Simulation summary

InCl in Cmcm / vdW-DF-cx / ρ 4.46 g cm⁻³; vs experimental value: density 4.18 g/cm³ (red, 298 K)
LiCuSn<sub>4</sub>Te<sub>5</sub> in I-4 / r2SCAN / ρ 6.03 g cm⁻³ / energy above the convex hull of competing phases 64 meV atom⁻¹ / cohesive energy per atom 3.02 eV per atom
LiInTe2 in R-3m / r2SCAN+rVV10 / ρ 5.82 g cm⁻³ / cohesive energy per atom 2.98 eV per atom / DOS at the Fermi level 0.049 per eV per atom; vs experimental value: LiInTe2 (tetragonal, I-42d): density 4.87 g/cm³
K<sub>2</sub>CuF<sub>4</sub> in I4/mmm / r2SCAN / ρ 3.39 g cm⁻³ / energy above the convex hull of competing phases 16 meV atom⁻¹ / cohesive energy per atom 3.84 eV per atom / DOS at the Fermi level 0.12 per eV per atom; vs experimental value: density 3.29 g/cm³